Crystal; Space group; Theory; Volume-normalized absorption cross section of a small nanosphere in water (400–700 nm) [μm²/μm³]; Volume-normalized absorption cross section of a small nanosphere in water (700–1350 nm) [μm²/μm³]
Mg6Ag5Sn; Immm; DFT (r2SCAN); 10; 2.8
SrCaZn; P4/mmm; DFT (r2SCAN); 53; 6.7
La2HfRh3As4; P-4m2; DFT (r2SCAN); 14; 6.3
Tb5NiPb3; P6_3/mcm; DFT (r2SCAN); 16; 6.4
YInAl2; P4/mmm; DFT (r2SCAN); 9.5; 4.6
Cu4AgAu; F-43m; DFT (r2SCAN); 21; 3.4
Ag2Au4Sn; Cmmm; DFT (r2SCAN); 23; 2.6
NiPdAl2; P4/mmm; DFT (r2SCAN); 21; 6.9